DFT results

Mg3Zn4S7 in R3m by PET-OMat-S (machine-learned potential) => single-crystal elastic constant C44 20.25 GPa, ν_H 0.319, longitudinal sound speed in the polycrystalline material 5.580 km/s, v_t (polycrystal) 2.876 km/s, Debye temperature derived from elastic moduli 345.4 K
MnNi2Al3 in P4/mmm by PET-OMat-S (machine-learned potential) => single-crystal elastic constant C44 122.7 GPa, ν_H 0.294, longitudinal sound speed in the polycrystalline material 6.668 km/s, v_t (polycrystal) 3.604 km/s, Debye temperature derived from elastic moduli 517.7 K
Ba2AuP in Fm-3m by DFT-PBEsol => single-crystal elastic constant C44 22.08 GPa, ν_H 0.260, longitudinal sound speed in the polycrystalline material 3.268 km/s, v_t (polycrystal) 1.861 km/s, Debye temperature derived from elastic moduli 200.6 K
Cu2SnCl6 in R-3 by PET-OMat-S+D3(BJ) (machine-learned potential) => single-crystal elastic constant C44 8.46 GPa, ν_H 0.248
Li2GaBS4 in I-4 by PET-OMat-S (machine-learned potential) => single-crystal elastic constant C44 41.66 GPa, ν_H 0.278, longitudinal sound speed in the polycrystalline material 5.875 km/s, v_t (polycrystal) 3.258 km/s, Debye temperature derived from elastic moduli 414.5 K
NbRu2Cu in Fm-3m by DFT-PBEsol => single-crystal elastic constant C44 127.0 GPa, directionally averaged bare plasma frequency 5.442 eV, direction-averaged ρλ 6.810 10⁻¹⁶ Ω m², ν_H 0.376
RhCuAs in F-43m by AM05 => single-crystal elastic constant C44 43.87 GPa, ν_H 0.417, longitudinal sound speed in the polycrystalline material 4.766 km/s, v_t (polycrystal) 1.796 km/s, Debye temperature derived from elastic moduli 246.1 K
TiW2Pt2Al3 in P4mm by MACE-MPA-0 (machine-learned potential) => single-crystal elastic constant C44 70.62 GPa, ν_H 0.415
CsRbO in F-43m by DFT-PBEsol => single-crystal elastic constant C44 0.49 GPa, ν_H 0.390
HfZrZnIn in P4mm by PET-OMAD-S (machine-learned potential) => single-crystal elastic constant C44 72.78 GPa, ν_H 0.302, longitudinal sound speed in the polycrystalline material 4.130 km/s, v_t (polycrystal) 2.200 km/s, Debye temperature derived from elastic moduli 272.8 K
La4Sb2S3 in P-3m1 by PET-OMAD-S+D3(BJ) (machine-learned potential) => single-crystal elastic constant C44 42.10 GPa, ν_H 0.329
CaMg2NAs in P4/mmm by PET-OMat-S+D3(BJ) (machine-learned potential) => single-crystal elastic constant C44 55.12 GPa, ν_H 0.187, longitudinal sound speed in the polycrystalline material 6.838 km/s, v_t (polycrystal) 4.244 km/s, Debye temperature derived from elastic moduli 544.6 K
V4WRu in P4/mmm by MACE-MPA-0 (machine-learned potential) => single-crystal elastic constant C44 87.69 GPa, ν_H 0.337, longitudinal sound speed in the polycrystalline material 6.401 km/s, v_t (polycrystal) 3.174 km/s, Debye temperature derived from elastic moduli 440.2 K
Ru2GeO in R3m by MACE-MPA-0 (machine-learned potential) (remark: doubtful: the cell is unstable against strain in DFT) => single-crystal elastic constant C44 15.22 GPa, ν_H 0.417, longitudinal sound speed in the polycrystalline material 5.129 km/s, v_t (polycrystal) 1.937 km/s, Debye temperature derived from elastic moduli 285.0 K
AgLaPtAu in R3m by PET-MAD-S 1.6 (machine-learned potential) => single-crystal elastic constant C44 23.84 GPa, ν_H 0.369, longitudinal sound speed in the polycrystalline material 3.078 km/s, v_t (polycrystal) 1.400 km/s, Debye temperature derived from elastic moduli 166.9 K
RbNiAsF6 in P3 by CHGNet 0.3.0 (machine-learned potential) (remark: doubtful) => single-crystal elastic constant C44 5.98 GPa, ν_H 0.343, longitudinal sound speed in the polycrystalline material 3.303 km/s, v_t (polycrystal) 1.614 km/s, Debye temperature derived from elastic moduli 205.9 K
SrLaZn2Si2 in P-3m1 by MACE-MPA-0 (machine-learned potential) => single-crystal elastic constant C44 34.93 GPa, ν_H 0.210, longitudinal sound speed in the polycrystalline material 4.743 km/s, v_t (polycrystal) 2.873 km/s, Debye temperature derived from elastic moduli 330.8 K
Ag2AuTlTiTe4 in P-42m by optB88-vdW => single-crystal elastic constant C44 -5.49 GPa
Cs2RuClBr5 in I4mm by PET-OMat-S (machine-learned potential) => single-crystal elastic constant C44 6.16 GPa, ν_H 0.241, longitudinal sound speed in the polycrystalline material 1.914 km/s, v_t (polycrystal) 1.117 km/s, Debye temperature derived from elastic moduli 111.5 K
YPd2AlGa2 in P-3m1 by PET-OMat-S (machine-learned potential) => single-crystal elastic constant C44 39.45 GPa, ν_H 0.341, longitudinal sound speed in the polycrystalline material 4.385 km/s, v_t (polycrystal) 2.153 km/s, Debye temperature derived from elastic moduli 274.1 K
Al3PAs2 in P3m1 by PET-OMAD-S (machine-learned potential) => single-crystal elastic constant C44 32.40 GPa, ν_H 0.279, empirical Vickers hardness estimate 5.640 GPa, longitudinal sound speed in the polycrystalline material 6.090 km/s, v_t (polycrystal) 3.371 km/s, Debye temperature derived from elastic moduli 398.8 K
HfCuIn in P63/mmc by MACE-MPA-0 (machine-learned potential) => single-crystal elastic constant C44 58.71 GPa, ν_H 0.282, longitudinal sound speed in the polycrystalline material 4.138 km/s, v_t (polycrystal) 2.280 km/s, Debye temperature derived from elastic moduli 287.3 K
MgLuCuP2 in P3m1 by PET-MAD-S 1.6 (machine-learned potential) => single-crystal elastic constant C44 43.66 GPa, ν_H 0.234, longitudinal sound speed in the polycrystalline material 4.699 km/s, v_t (polycrystal) 2.768 km/s, Debye temperature derived from elastic moduli 346.1 K
In5AlP4As2 in P3m1 by PET-OMat-S (machine-learned potential) => single-crystal elastic constant C44 26.83 GPa, ν_H 0.275, empirical Vickers hardness estimate 4.590 GPa, longitudinal sound speed in the polycrystalline material 4.625 km/s, v_t (polycrystal) 2.577 km/s, Debye temperature derived from elastic moduli 286.7 K